vitreous Y2Si2O7, reaction Si-O + HF → Si-F + H-O of one molecule with one Si-O bond, for one 1.67 Å bond taken as typical, leaving O linking 2 Si at 123°, attacked Si 4-fold coordinated by O, before uptake of the gas molecule
functional: r2SCAN+rVV10
remark: a learned potential made the glass
Bader atomic charge Q of the attacked silicon centre: 3.22 e
partial charge (Bader) on the leaving O: -1.66 e